Calculated properties

amorphous SiO₂ with 4.1 OH/nm², (1,3-cyclohexadiene)(methylcyclopentadienyl)iridium adsorbed on a full inhibitor layer of (dimethylamino)trimethylsilane (bound by SiMe3(NMe2) + H* → SiC3H9* + C2H7N; 2.8 per nm²), less one molecule per cell,, 1.45 nm² surface unit cell
functional: r2SCAN+rVV10
remark: not checked against measurements; one patch of a glass that a learned potential made; the slab has a lower form
molecular adsorption energy, E(surface + molecule) − E(surface) − E(molecule): -0.71 eV